Relaxed structures from a DFT study of randomly placed Nb atoms on W sites in W (Im-3m); 12.0 per 100 lattice sites

They can include metastable forms, forms that only their symmetry keeps from distorting, and reference structures, such as a clean host or a free molecule. Many lattices were held, and may come from another functional. Learned potentials proposed many of the starting structures, and made any amorphous part.

A periodic cell (24 Nb and 176 W atoms), relaxed in PBEsol with the lattice free:
200
Lattice="-3.1545 -6.3154 -12.6369 3.1557 -12.6284 6.317 -14.2096 -1.5785 4.7423" pbc="T T T"
W -4.738 -7.891 -11.05
W -6.313 -9.463 -9.471
W -3.169 -9.476 -9.482
W -6.321 -6.314 -9.468
W -3.18 -6.318 -9.472
Nb -1.581 -14.211 -7.902
W -7.868 -11.041 -7.894
W -4.736 -11.04 -7.891
W -1.588 -11.038 -7.907
W -14.183 -7.908 -7.899
W -11.047 -7.874 -7.905
W -7.883 -7.878 -7.905
W -4.743 -7.888 -7.899
Nb -1.586 -7.896 -7.909
W -4.743 -4.741 -7.893
W -6.317 -15.793 -6.307
W -3.165 -15.806 -6.291
Nb -12.634 -12.624 -6.313
W -9.465 -12.625 -6.31
W -6.322 -12.618 -6.3
W -3.168 -12.612 -6.294
W -15.786 -9.475 -6.325
W -12.628 -9.463 -6.325
Nb -9.466 -9.465 -6.32
W -6.312 -9.466 -6.315
W -3.175 -9.476 -6.309
W -12.618 -6.311 -6.311
W -9.468 -6.306 -6.32
W -6.324 -6.313 -6.318
W -3.179 -6.307 -6.311
W -7.852 -17.374 -4.725
W -4.725 -17.367 -4.732
W -1.586 -17.373 -4.728
W -14.211 -14.203 -4.736
W -11.054 -14.193 -4.725
W -7.869 -14.187 -4.73
W -4.739 -14.208 -4.726
W -1.6 -14.231 -4.729
W -7.877 -11.053 -4.726
W -4.739 -11.052 -4.737
W -14.212 -11.044 -4.741
W -11.045 -11.042 -4.714
W -1.605 -11.04 -4.736
W -14.187 -7.886 -4.744
W -11.048 -7.881 -4.736
W -7.886 -7.887 -4.731
W -4.754 -7.904 -4.75
W -1.589 -7.91 -4.736
W -7.886 -4.747 -4.75
W -4.747 -4.734 -4.75
W -1.581 -4.719 -4.74
W -6.306 -18.941 -3.157
W -12.616 -15.791 -3.164
W -6.305 -15.787 -3.154
W -12.612 -12.618 -3.167
W -6.316 -12.628 -3.157
W -3.172 -12.634 -3.151
Nb -0.002 -12.635 -3.153
W -12.611 -9.473 -3.176
W -9.462 -9.472 -3.158
W -6.315 -9.474 -3.157
W -3.169 -9.483 -3.159
W -0.024 -9.486 -3.155
W -15.796 -6.305 -3.161
W -12.613 -6.302 -3.168
W -9.468 -6.321 -3.161
W -6.326 -6.321 -3.166
Nb -3.17 -6.319 -3.16
W -6.313 -3.165 -3.158
W -3.164 -3.165 -3.166
W -9.456 -18.949 -3.149
Nb -9.463 -15.784 -3.15
W -3.162 -15.79 -3.149
W -0.012 -15.787 -3.139
W -9.462 -12.62 -3.147
W -14.22 -17.363 -1.562
W -11.032 -17.355 -1.558
W -7.872 -17.369 -1.565
W -4.732 -17.363 -1.58
Nb -14.202 -14.201 -1.568
W -11.044 -14.195 -1.565
W -7.878 -14.198 -1.568
W -4.739 -14.211 -1.582
W -1.601 -14.233 -1.576
W -14.211 -11.063 -1.578
W -11.031 -11.056 -1.587
W -4.745 -11.06 -1.584
W -7.887 -11.05 -1.581
W -1.608 -11.042 -1.579
Nb -14.206 -7.875 -1.58
W -11.027 -7.884 -1.597
W -7.892 -7.899 -1.587
W -4.761 -7.916 -1.585
W -1.575 -7.91 -1.575
W -7.889 -4.754 -1.579
W -14.211 -4.729 -1.575
W -11.057 -4.745 -1.575
W -4.757 -4.723 -1.582
W -1.564 -4.72 -1.576
Nb -1.576 -1.576 -1.574
Nb -12.631 -18.946 0.004
W -12.606 -15.8 0.009
W -9.461 -15.785 0.008
W -6.309 -15.784 -0.004
W -3.159 -15.793 -0.001
W -0.006 -15.79 0.004
W -12.608 -12.618 -0.009
W -9.462 -12.63 0.001
W -6.32 -12.63 -0.01
W -3.173 -12.637 -0.002
Nb -0.006 -12.635 0.006
Nb -12.615 -9.47 0
W -9.455 -9.474 -0.011
W -6.313 -9.477 -0.006
W -3.17 -9.479 -0.005
W -0.024 -9.477 0.013
W -12.618 -6.294 0.005
W -9.471 -6.316 -0.008
W -6.324 -6.316 -0.013
Nb -3.165 -6.316 0.005
W -0.014 -6.303 0.01
W -9.469 -3.164 0.004
W -6.316 -3.161 0.001
W -3.171 -3.158 0.014
W 0 -3.166 0.009
W -0.012 -0.015 0.01
W -7.889 -7.916 1.55
W -11.042 -17.351 1.598
W -7.899 -17.371 1.575
W -11.042 -14.213 1.581
W -7.902 -14.201 1.569
W -4.74 -14.21 1.558
W -1.581 -14.228 1.582
W 1.591 -14.215 1.588
W -11.029 -11.073 1.569
W -7.887 -11.057 1.565
W 1.574 -11.052 1.598
W -4.747 -11.046 1.562
W -1.585 -11.038 1.582
W -14.227 -7.873 1.591
W -11.039 -7.881 1.563
W -4.739 -7.91 1.575
W -1.576 -7.897 1.589
W -14.202 -4.739 1.575
W -11.06 -4.725 1.568
W -7.893 -4.72 1.555
W -4.731 -4.714 1.58
W -1.568 -4.724 1.595
W -7.879 -1.587 1.593
W -4.735 -1.573 1.586
W -9.46 -12.642 3.145
W -6.319 -12.628 3.145
W -9.456 -9.473 3.141
W -6.312 -9.474 3.145
W -3.169 -9.481 3.149
W -0.009 -9.484 3.15
W -0.007 -6.294 3.146
W -12.612 -15.806 3.17
W -9.472 -15.786 3.16
Nb -6.316 -15.791 3.157
W -12.622 -12.629 3.152
Nb -3.161 -12.633 3.162
W -0.008 -12.624 3.16
Nb -12.635 -9.46 3.16
W -12.631 -6.303 3.162
Nb -9.474 -6.311 3.153
Nb -6.311 -6.31 3.154
W -3.166 -6.302 3.164
W -12.623 -3.16 3.156
W -9.47 -3.151 3.159
W -6.312 -3.147 3.152
W -11.051 -14.218 4.735
W -7.911 -14.216 4.734
W -4.726 -14.224 4.748
Nb -11.053 -11.064 4.738
W -7.909 -11.059 4.708
W 1.572 -11.053 4.748
W -4.727 -11.045 4.725
W -11.067 -7.896 4.749
W -7.889 -7.911 4.733
W -4.717 -7.888 4.74
Nb -1.583 -7.888 4.748
W -11.076 -4.714 4.735
W -7.893 -4.707 4.74
W -1.572 -14.216 4.754
W -1.571 -11.046 4.753
W -9.469 -15.788 6.316
W -9.472 -12.643 6.319
Nb -6.312 -12.638 6.317
W -3.154 -12.634 6.327
W -0.015 -12.625 6.336
W -12.642 -9.458 6.329
W -9.469 -9.467 6.32
Nb -6.312 -9.471 6.313
W -12.643 -6.307 6.32
W -11.054 -14.214 7.882
W -7.891 -14.229 7.897
W -11.062 -11.054 7.883
W -7.91 -11.053 7.898
Nb -9.471 -12.633 9.475

A periodic cell (24 Nb and 176 W atoms), relaxed in PBEsol with the lattice free:
200
Lattice="0.0073 -6.3135 -12.6439 -12.6313 -6.3075 3.1652 -6.316 12.623 -6.3162" pbc="T T T"
Nb -7.883 4.737 -17.385
W -12.637 0.005 -15.776
W -9.459 0.01 -15.781
W -6.305 0.008 -15.799
W -12.62 3.145 -15.791
W -9.474 3.149 -15.793
W -6.305 3.146 -15.797
W -6.295 6.317 -15.798
W -17.363 -1.571 -14.227
W -14.196 -1.571 -14.223
W -11.047 -1.577 -14.208
W -7.894 -1.563 -14.212
W -4.719 -1.564 -14.221
W -17.368 1.57 -14.203
W -14.197 1.564 -14.203
W -11.053 1.567 -14.221
W -7.883 1.566 -14.225
W -4.74 1.571 -14.216
W -11.058 4.727 -14.225
W -7.887 4.727 -14.234
W -3.144 -3.154 -12.655
W -6.306 -3.143 -12.65
W -3.165 -0.016 -12.659
W -12.634 -6.3 -12.631
W -9.463 -6.288 -12.628
Nb -6.305 -6.304 -12.634
Nb -15.782 -3.154 -12.642
W -12.625 -3.152 -12.644
W -9.473 -3.146 -12.643
W -15.777 0.003 -12.637
W -12.625 -0.002 -12.636
W -9.467 -0.005 -12.637
W -6.311 0.005 -12.648
W -12.633 3.145 -12.639
W -15.784 3.152 -12.628
Nb -9.471 3.15 -12.638
W -6.312 3.151 -12.637
W -9.466 6.301 -12.629
Nb -6.307 6.308 -12.638
W -14.21 -7.891 -11.062
W -4.717 -7.898 -11.052
W -14.2 -4.744 -11.059
W -11.063 -4.734 -11.067
W -7.902 -4.736 -11.07
W -4.706 -4.732 -11.069
W -1.563 -4.732 -11.072
W -17.356 -1.577 -11.054
W -14.195 -1.566 -11.056
W -11.059 -1.57 -11.069
W -7.893 -1.554 -11.084
W -4.722 -1.561 -11.086
W -1.572 -1.587 -11.073
W -17.346 1.586 -11.059
W -14.205 1.579 -11.056
W -7.886 1.575 -11.052
W -4.74 1.582 -11.064
W -14.211 4.722 -11.061
W -11.059 4.733 -11.057
W -11.073 -7.872 -11.047
W -7.877 -7.884 -11.037
W -11.06 1.566 -11.048
W -7.889 4.734 -11.044
W -4.729 4.727 -11.047
W -7.893 7.899 -11.046
W -12.63 -9.468 -9.477
Nb -9.468 -9.472 -9.466
W -12.626 -6.324 -9.49
W -9.476 -6.314 -9.472
W -6.32 -6.338 -9.482
W -3.146 -6.317 -9.486
W -15.802 -3.157 -9.49
W -12.616 -3.156 -9.497
Nb -9.477 -3.154 -9.485
Nb -6.32 -3.155 -9.501
W -3.13 -3.166 -9.516
W -15.788 0.011 -9.483
W -12.622 0.008 -9.489
W -9.478 0.006 -9.483
W -6.328 0.028 -9.504
W -3.158 0.014 -9.494
W -15.792 3.146 -9.482
W -12.628 3.135 -9.495
W -9.455 3.147 -9.486
W -18.926 3.154 -9.462
W -6.314 3.167 -9.478
W -3.179 3.165 -9.459
W -12.63 6.316 -9.496
W -9.454 6.323 -9.49
W -6.308 6.313 -9.475
W -6.314 9.466 -9.474
W -11.055 -7.887 -7.886
W -7.886 -7.897 -7.883
W -7.901 -4.763 -7.885
Nb -4.723 -4.751 -7.895
Nb -14.212 -4.738 -7.895
W -11.059 -4.745 -7.889
W -1.567 -4.731 -7.911
Nb -14.211 -1.571 -7.893
W -11.065 -1.57 -7.896
W -7.912 -1.565 -7.904
Nb -4.717 -1.565 -7.906
Nb -1.558 -1.575 -7.901
W -17.359 1.589 -7.884
W -14.208 1.578 -7.894
W -11.051 1.571 -7.896
W -7.902 1.597 -7.909
W -4.729 1.607 -7.911
W -17.372 4.727 -7.891
Nb -14.22 4.722 -7.895
Nb -11.051 4.725 -7.906
W -7.87 4.731 -7.907
W -4.73 4.744 -7.897
W -11.037 7.899 -7.893
W -7.872 7.899 -7.902
W -12.609 -9.473 -6.327
W -12.6 -6.312 -6.318
W -9.469 -6.322 -6.319
W -6.327 -6.339 -6.317
W -12.624 -3.153 -6.298
W -9.492 -3.17 -6.332
W -6.322 -3.178 -6.308
W -3.13 -3.164 -6.291
W -15.793 0.013 -6.301
W -12.624 0.004 -6.309
W -9.49 0.007 -6.332
Nb -6.318 0.021 -6.321
W -3.146 0.027 -6.295
W -15.807 3.145 -6.305
W -12.646 3.125 -6.303
W -9.453 3.135 -6.318
W -6.304 3.173 -6.326
W -3.156 3.167 -6.314
W -15.807 6.306 -6.304
W -12.65 6.34 -6.298
Nb -9.452 6.327 -6.314
W -6.298 6.318 -6.316
W -9.471 9.472 -6.324
W -6.302 9.462 -6.328
W -7.893 -4.769 -4.754
W -11.078 -1.568 -4.753
W -11.041 -7.892 -4.737
W -14.207 -4.719 -4.724
W -11.062 -4.747 -4.746
W -4.719 -4.747 -4.742
W -14.219 -1.569 -4.727
Nb -7.9 -1.571 -4.746
W -4.698 -1.577 -4.729
W -1.564 -1.578 -4.733
W -17.361 1.582 -4.734
W -14.213 1.579 -4.733
W -11.065 1.576 -4.737
W -7.913 1.591 -4.742
W -4.713 1.589 -4.741
W -1.58 1.578 -4.735
W -17.369 4.727 -4.733
W -14.223 4.728 -4.726
Nb -11.062 4.729 -4.718
W -7.883 4.741 -4.734
W -4.722 4.749 -4.748
W -14.199 7.869 -4.721
W -11.059 7.903 -4.721
W -7.884 7.9 -4.73
W -4.74 7.884 -4.749
W -9.485 -6.32 -3.169
W -12.654 -3.159 -3.16
Nb -9.478 -3.167 -3.162
W -3.137 -3.149 -3.153
W -12.652 0.014 -3.159
W -9.483 0.032 -3.16
W -3.139 0.004 -3.155
W -15.788 3.154 -3.156
Nb -6.311 3.171 -3.161
W -3.157 3.154 -3.161
W -3.157 6.308 -3.162
W -12.622 -6.303 -3.144
Nb -6.29 -3.161 -3.142
W -15.79 0.004 -3.15
W -6.296 0.019 -3.142
W -12.643 3.152 -3.142
W -9.47 3.158 -3.145
W -15.791 6.303 -3.149
W -11.08 -4.759 -1.58
W -7.886 -4.764 -1.566
W -14.222 -1.576 -1.572
Nb -11.077 -1.558 -1.575
W -4.702 -1.57 -1.57
W -1.565 -1.574 -1.584
W -7.886 -1.547 -1.564
W -14.203 1.575 -1.586
W -11.057 1.593 -1.577
W -7.914 1.602 -1.579
W -4.713 1.588 -1.581
W -1.575 1.581 -1.584
W -12.63 -6.314 0.006
W -12.653 -3.162 0.015
Nb -9.472 -3.161 0.018
W -6.305 -3.15 0.016
W -3.158 0.015 -0.013
W -11.073 -4.758 1.59
W -12.62 -6.301 3.155

A periodic cell (24 Nb and 176 W atoms), relaxed in PBEsol with the lattice free:
200
Lattice="-0.0008 12.6275 6.3116 -0.0009 6.316 -12.6277 -15.8058 0.0012 -0.0006" pbc="T T T"
W -6.322 6.314 -12.617
W -3.146 6.335 -12.611
W -1.579 7.897 -11.05
Nb -14.235 7.907 -11.044
W -11.06 7.909 -11.047
Nb -7.911 7.879 -11.046
W -4.712 7.875 -11.043
W -12.649 6.305 -9.461
W -9.479 6.299 -9.466
W -6.308 6.289 -9.451
W -3.158 6.307 -9.468
W -0.015 6.307 -9.462
W -12.653 9.492 -9.471
W -9.496 9.485 -9.469
Nb -6.317 9.466 -9.462
W -3.139 9.453 -9.483
W -0.004 9.476 -9.464
W -14.219 4.746 -7.892
W -11.062 4.738 -7.889
W -7.9 4.726 -7.887
W -4.746 4.731 -7.89
W -1.591 4.74 -7.901
W -14.23 7.891 -7.883
Nb -11.069 7.888 -7.885
W -7.911 7.873 -7.869
W -4.73 7.87 -7.882
W -1.578 7.888 -7.901
W -14.238 11.037 -7.901
W -11.076 11.032 -7.897
W -7.911 11.045 -7.864
Nb -4.73 11.044 -7.882
W -1.571 11.035 -7.895
W -14.223 14.207 -7.905
W -11.068 14.23 -7.907
Nb -7.903 14.217 -7.89
W -4.757 14.195 -7.901
Nb -1.583 14.194 -7.893
W -12.649 3.167 -6.296
W -9.476 3.165 -6.299
W -6.333 3.168 -6.323
W -3.16 3.162 -6.32
Nb 0 3.157 -6.308
W -15.798 6.31 -6.321
W -12.649 6.308 -6.297
W -9.476 6.305 -6.3
W -6.329 6.309 -6.312
W -3.175 6.303 -6.334
W -15.798 9.471 -6.32
W -12.653 9.469 -6.3
W -9.481 9.468 -6.294
W -6.337 9.455 -6.294
W -3.161 9.465 -6.319
Nb -12.649 12.614 -6.332
W -9.479 12.608 -6.311
W -6.325 12.621 -6.29
W -3.165 12.619 -6.295
W -0.009 12.605 -6.314
W -15.802 15.807 -6.31
W -12.641 15.809 -6.341
W -9.483 15.809 -6.317
W -6.334 15.78 -6.292
Nb -3.167 15.791 -6.297
W -4.759 4.733 -4.75
W -4.763 7.902 -4.752
W -14.207 4.746 -4.727
W -11.061 4.736 -4.732
W -7.914 4.742 -4.742
W -1.577 4.732 -4.734
W -14.216 7.891 -4.731
W -11.064 7.886 -4.727
W -7.913 7.892 -4.73
Nb -1.573 7.901 -4.748
W -14.236 11.032 -4.726
W -11.054 11.03 -4.723
W -7.904 11.042 -4.721
W -4.748 11.053 -4.734
W -1.586 11.051 -4.735
Nb -14.239 14.21 -4.727
Nb -11.051 14.212 -4.729
W -7.894 14.201 -4.729
W -4.754 14.196 -4.722
W -1.586 14.198 -4.72
W -14.233 17.361 -4.724
W -11.053 17.366 -4.731
W -7.905 17.354 -4.726
W -4.753 17.362 -4.714
W -1.576 17.376 -4.723
W -15.796 3.159 -3.153
W -12.642 3.165 -3.159
W -9.495 3.162 -3.161
W -6.338 3.175 -3.16
W -12.64 6.314 -3.155
W -9.492 6.314 -3.158
W -6.346 6.314 -3.172
Nb -3.161 6.302 -3.16
W -15.787 9.481 -3.154
W -12.641 9.458 -3.152
W -9.492 9.464 -3.154
W -6.343 9.484 -3.165
W -3.161 9.5 -3.165
W -6.316 12.631 -3.156
W -3.166 12.639 -3.154
W -9.462 15.8 -3.153
W -3.147 3.163 -3.148
W -15.784 6.31 -3.147
W -12.659 12.594 -3.137
W -9.461 12.606 -3.149
W -0.021 12.619 -3.144
W -12.654 15.81 -3.144
W -6.321 15.776 -3.15
W -3.167 15.785 -3.148
W -0.015 15.791 -3.146
W -14.232 1.601 -1.595
W -11.063 1.597 -1.594
W -7.925 1.585 -1.589
W -4.717 1.589 -1.576
W -1.57 1.59 -1.576
W -14.219 4.747 -1.581
W -11.069 4.741 -1.584
W -4.742 4.736 -1.583
W -1.561 4.722 -1.567
W -7.922 4.751 -1.603
W -14.212 7.894 -1.583
W -11.067 7.892 -1.583
W -7.92 7.898 -1.587
Nb -4.76 7.897 -1.584
W -1.547 7.893 -1.579
W -14.225 11.042 -1.58
W -11.068 11.042 -1.575
W -7.911 11.051 -1.584
W -4.753 11.068 -1.598
W -1.568 11.065 -1.592
W -14.225 14.197 -1.576
Nb -11.062 14.206 -1.566
W -7.898 14.205 -1.581
W -4.745 14.212 -1.584
W -1.594 14.2 -1.582
Nb -12.64 0.007 -0.013
W -0.008 0.006 -0.008
W -12.639 3.182 -0.015
W -9.497 3.172 -0.021
Nb -6.315 3.172 -0.013
W -3.148 3.157 -0.001
W -0.005 3.173 -0.01
W -15.795 6.316 -0.003
W -12.646 6.325 -0.008
W -9.493 6.322 -0.016
W -6.336 6.318 -0.004
W -3.145 6.299 0.012
W -15.794 9.471 -0.012
W -12.64 9.469 -0.006
W -9.491 9.475 -0.009
W -6.344 9.479 -0.006
Nb -3.156 9.476 -0.003
W -15.803 12.627 -0.002
W -12.655 12.616 0.014
W -9.482 12.619 0.009
W -6.336 12.623 -0.024
W -3.15 12.626 -0.015
W -14.226 4.746 1.573
W -11.082 4.741 1.56
W -1.569 4.729 1.576
W -7.919 4.756 1.559
W -4.714 4.754 1.576
W -14.213 7.888 1.557
W -11.074 7.908 1.555
W -7.902 7.912 1.556
W -4.754 7.884 1.582
W -1.577 7.871 1.572
W -7.924 11.047 1.558
W -4.746 11.043 1.565
W -14.21 11.058 1.561
W -11.067 11.054 1.574
W -1.571 11.066 1.567
W -14.215 14.203 1.584
W -11.068 14.209 1.581
W -7.921 14.218 1.563
Nb -4.738 14.214 1.565
W -1.58 14.2 1.588
W -15.797 6.302 3.14
W -12.652 6.321 3.137
Nb -9.496 6.317 3.139
W -6.32 6.32 3.138
W -3.154 6.302 3.139
Nb -15.79 9.481 3.143
W -12.64 9.48 3.14
W -9.504 9.493 3.139
W -6.336 9.47 3.134
W -3.163 9.472 3.134
W -15.798 12.639 3.149
W -12.647 12.638 3.146
Nb -6.338 12.63 3.148
W -9.497 12.639 3.151
W -3.134 12.64 3.155
W -7.925 11.049 4.741
W -14.218 11.061 4.727
W -11.059 11.059 4.72
Nb -4.747 11.052 4.739
W -1.568 11.083 4.736
W -9.491 12.63 6.303
